When cleavage along the (01$\bar{1}$2) plane of SiO$_2$ (P3$_1$21, #152) (low quartz, separated between planes spaced 0.23 Å, outermost atoms O on one surface and Si on the other) is calculated with r2SCAN (remark: the indices depend on the axes' setting, which may be turned 180° about c from the usual one; on a k-mesh that may miss the band edges), the calculated E$_g$ (rigid opening δ = 0.15 Å) is 6.46 eV, the calculated E$_g$ (rigid opening δ = 0.3 Å) is 6.04 eV, the calculated E$_g$ (rigid opening δ = 0.45 Å) is 5.34 eV, the calculated E$_g$ (rigid opening δ = 0.6 Å) is 4.44 eV, the calculated E$_g$ (rigid opening δ = 0.8 Å) is 3.15 eV and the calculated E$_g$ (rigid opening δ = 1.05 Å) is 1.63 eV.

When InN (P6$_3$mc, #186) (wurtzite, (10$\bar{1}$0)[$\bar{1}$2$\bar{1}$0] shear, all other stress components relaxed) is calculated with HSE06 on r2SCAN geometries (remark: on a coarse k-mesh that may miss the band edges), the E$_g$ at σ$_{max}$(r2SCAN) is 0.29 eV.

When (110) cleavage through a layer of interstitial H in InP (F$\bar{4}$3m, #216) (H coverage 2.03 nm⁻², i.e. 1 per 2 surface primitive cells, neutral supercell, 2.09 Å interplanar spacing at the cut, both fracture faces terminated by In and P) is calculated with r2SCAN (remark: on a k-mesh that may miss the band edges), the calculated E$_g$ (rigid opening δ = 0.25 Å) is 0.00 eV, the calculated E$_g$ (rigid opening δ = 0.45 Å) is 0.00 eV, the calculated E$_g$ (rigid opening δ = 0.61 Å) is 0.00 eV, the calculated E$_g$ (rigid opening δ = 0.65 Å) is 0.00 eV, the calculated E$_g$ (rigid opening δ = 0.9 Å) is 0.00 eV and the calculated E$_g$ (rigid opening δ = 1.4 Å) is 0.00 eV.

We ran HSE06 on r2SCAN geometries on GaSb (F$\bar{4}$3m, #216) (stretched along [111], otherwise unconstrained) (remark: past the first instability in r2SCAN; on a coarse k-mesh that may miss the band edges) and found that its E$_g$ at σ$_{max}$(r2SCAN) is 0.00 eV.